Calculations on the LaY5Sb6 (0 1 0) surface (C2/m) (13.1 Å thick layer) with LDA yield a work function of 4.21 eV.
Calculations on Cl substituting for Se in a sheet of PtSSe (1 in 12) with r²SCAN (remark: doubtful) yield a work function of 5.10 eV.
With optB86b-vdW, we obtain for a (101) film of PdAuAl4 (about 14 Å thick ({111} on the underlying cubic axes), with Sn for the outermost Al) a work function of 4.39 eV.
Calculations on a (11-20) film of Hf4Sb2AsP (about 8 Å thick, with Bi for the outermost P) with HSE06 yield a work function of 4.13 eV.
Calculations on the Hf3NiGe2 (1 0 0) surface (Pnma) (5.3 Å thick layer) with vdW-DF3-opt2 yield a work function of 4.44 eV.
With PBEsol, we obtain for the (100) surface of BaLaSi2 (Cmcm) (9.1 Å film) a work function of 2.96 eV.
With r²SCAN, we obtain for the NiPS (0 1 0) surface (P2_1/c) (10.9 Å thick layer) a work function of 5.42 eV.
With HSE12+SOC, we obtain for the ordered Sc0.4In0.4Ga0.2N (1 0 0) surface (C2/m) (9.2 Å thick layer) (remark: doubtful) a work function of 5.19 eV.
Calculations on the AlCu (0 1 0) surface (P2_1/m) (11.9 Å thick layer) with LDA yield a work function of 4.88 eV.
With PBEsol, we obtain for the Fe2Co (1 1 0) surface (I4/mmm) (7.9 Å thick layer) a work function of 4.92 eV.
Calculations on the IrCo (10-11) surface (P-3m1) (8.8 Å thick layer) with r²SCAN (remark: doubtful) yield a work function of 4.68 eV.
Calculations on the Mo8Cr (1 0 0) surface (I4/mmm) (9.3 Å thick layer) with PBEsol yield a work function of 4.18 eV.
With PBEsol, we obtain for the (010) surface of NbMoAl6 (C2/m) (5.8 Å film) a work function of 4.45 eV.
Calculations on the Mg4Rh5Ge (1 1 0) surface (P4/mmm) (8.6 Å thick layer) with BLYP yield a work function of 3.71 eV.
With HSE06, we obtain for the Ca5Mg (1 1 0) surface (P4/mmm) (8.4 Å thick layer) a work function of 2.85 eV.
With PBEsol, we obtain for the (010) surface of Ba2AuN2 (C2/c) (8.5 Å film) a work function of 1.99 eV.
Calculations on the (101) surface of BaAl2Si2 (I4/mmm) (8.0 Å film) with r²SCAN yield a work function of 4.12 eV.
With HISS, we obtain for the (001) surface of Pd6Al5 (Immm) (19.3 Å film) a work function of 4.83 eV.
With BEEF-vdW, we obtain for the LaIr2In2 (1 0 0) surface (I4/mmm) (8.6 Å thick layer) a work function of 4.15 eV.
Calculations on the Sc3BiTe2 (1 1 0) surface (I4/mmm) (5.8 Å thick layer) with LDA yield a work function of 4.04 eV.
With r²SCAN+SOC, we obtain for the CaAu4Cd2 (1 0 0) surface (I4/mmm) (7.1 Å thick layer) a work function of 4.37 eV.
Calculations on the U2Ni2Sn (1 0 0) surface (P4/mbm) (6.7 Å thick layer) with HSE06 yield a work function of 3.37 eV.
With BLYP, we obtain for the NbRuNiAl (1 1 0) surface (F-43m) (8.6 Å thick layer) a work function of 3.69 eV.
With LDA, we obtain for a sheet of TaMoTe4 (Pmn21) (1 layer) a work function of 5.07 eV.
Calculations on the Hf6In2N (0001) surface (P-3m1) (10.2 Å thick layer) with vdW-DF3-opt2 yield a work function of 4.49 eV.
Calculations on the ZrFe6Ge6 (10-11) surface (P6/mmm) (3.8 Å thick layer) with r²SCAN (remark: not the ground state; doubtful) yield a work function of 4.77 eV.
Calculations on the SnSeTe (1 1 0) surface (Pnma) (7.8 Å thick layer) with HSEsol yield a work function of 4.95 eV.
With PBEsol, we obtain for a slab model of the (001) surface of ZrTiSi (thickness ≈ 7 Å, indices referred to the ordered cell) a work function of 3.28 eV.
Calculations on the BaAg2BSe4 (1 0 0) surface (I-42m) (13.6 Å thick layer) with PBEsol yield a work function of 5.11 eV.
With r²SCAN, we obtain for the TiFe3Al2 (1 0 1) surface (P4/mmm) (10.9 Å thick layer) (remark: doubtful) a work function of 3.95 eV.
With PBEsol, we obtain for a (110) film of HfPtPb (about 11 Å thick) a work function of 4.30 eV.
Calculations on the Zr2NiP2 (10-10) surface (P6_3/mmc) (6.5 Å thick layer) with r²SCAN+SOC yield a work function of 3.84 eV.